According to r²SCAN, GaB3Sb2As2 (Cm) (-1% uniaxial strain along [010]) has a unit-cell parameter a of 12.23 Å, a unit-cell parameter b of 3.645 Å, a unit cell dimension c of 6.528 Å, a mass density of 5.739 g/cm^3, an average nearest-neighbor distance ⟨dNN⟩ of 2.190 Å and a minimum first-shell coordination distance d_min of B of 2.103 Å.

According to r²SCAN, CaCdV₂O₇ (#5) (remark: doubtful) has a direction-averaged hole mass mh (harmonic mean) of 3.289 m0.

At the SOGGA11-X level, InGaAl₂N₄ (#111) (external pressure of 5 GPa) shows a calculated lowest direct band-gap energy E_dir of 5.248 eV.

At the rVV10 level, Sc₃PdGa₂ (#123) shows an electronic DOS in a window of about ±0.2 eV centered on the Fermi energy of 0.501 states/eV per atom.